Compound & Functional & Pinning slope S \\
\hline
Al/3-layer AlP/Si(110) heterostructure & PBEsol line-up and work functions (HSE06 valence edge cancels) & 0.12 \\
Ti/GaAs(110) interface with an interlayer of 2 atomic layers of BeTe & PBEsol line-up and work functions (HSE06 valence edge cancels) & 0.33 \\
Au/GaP(110) interface with an interlayer of 1 atomic layers of BeTe & PBEsol line-up and work functions (HSE06 valence edge cancels) & 0.29 \\
Au on 2-plane ZnS on GaP(110) & PBEsol line-up and work functions (HSE06 valence edge cancels) & 0.23 \\
Pt/H/GaP(110) & PBEsol line-up and work functions (HSE06 valence edge cancels) & 0.45 \\